gas-phase reaction Te(NEtMe)2 → Te(NEtMe) + NEtMe by PBE0-D3(BJ) → interatomic distance from tellurium to the nitrogen atom of the leaving ligand in the reactant 2.003 Å, total Wiberg-Mayer bond order to the dissociating ligand 0.88, relaxed stretching force constant of the bond being broken 264 N/m, Q<sub>Bader</sub>(L), L = leaving ligand, reactant geometry -0.46 e, bond snapping energy (electronic, unrelaxed fragments) 189 kJ/mol